compound  case  method  remark  result
bare Ru(0001)  tricarbonyl(cycloheptatriene)molybdenum adsorbed, 1.01 nm² cell  r2SCAN+rVV10  the adsorbed molecule has a nearly broken bond  closest Mo···Ru contact, Mo of the molecule to Ru of the surface 2.40 Å; closest C···Ru contact, C of the molecule to Ru of the surface 1.86 Å; maximum Mo-C bond elongation upon adsorption 68 %; adsorbate net charge from Bader analysis -1.09 e
gas-phase reaction Hf(CH3O)(MeCp)2(CH3) + Si(OH)(NH2)3 → Hf(OSi(NH2)3)(CH3O)(MeCp)2 + CH4  second reactant: a molecular model of a silanol on nitride; surface modeled: silicon nitride  ωB97X-D3(BJ)  -  change in entropy from reactants to products at 298 K and 1 bar -55.9 J/(mol K); reaction zero-point energy change ΔE_ZPE -0.4 kJ/mol